{"formula": "PtSn", "sg": "Pnma, orthorhombic", "xc": "r²SCAN", "interband ε2 (3 eV)": 13, "interband ε2 (5 eV)": 9.3}
{"formula": "BaSi2O2N2", "sg": "Cmc21, orthorhombic", "xc": "HSE", "theoretical least direct gap [eV]": 4.48, "theoretical band gap with spin-orbit coupling [eV]": 4.44, "experimental value": "BaSi2O2N2 (phase not stated): band gap = 6.6 eV"}
{"formula": "TlPuVO6", "sg": "C2, monoclinic", "xc": "r²SCAN+U", "volume [Å³/atom]": 18.3}
{"formula": "MnZrTaO6", "sg": "P42nm, tetragonal", "xc": "HSE", "sizes of the largest moments within atomic spheres (Mn) [μB]": 3.39}
{"formula": "YScZn4", "sg": "F-43m, cubic", "xc": "r²SCAN", "formation energy [eV/atom]": -0.38}
{"formula": "LaAlIrO6", "sg": "P-31c, trigonal", "case": "193Ir nuclear gamma resonance (NGR) spectrum", "xc": "r²SCAN", "isomer shift against Ir metal (Ir) [mm/s]": 0.88}
{"formula": "Cu6GaO8Br", "sg": "Fm-3m", "xc": "r²SCAN", "field gradient Vzz (O) [×10²¹ V/m²]": -8.49, "field gradient's asymmetry (O)": 0.28, "quadrupole coupling size (O) [MHz]": 5.26, "highest NQR line (O) [MHz]": 1.55}
{"formula": "Cs3AtO4", "sg": "Imm2, orthorhombic", "xc": "r²SCAN+rVV10 shifted to the HSE06 gap", "refractive index at 589 nm (along a)": 1.89, "refractive index at 589 nm (along b)": 2.01, "refractive index at 589 nm (along c)": 1.83}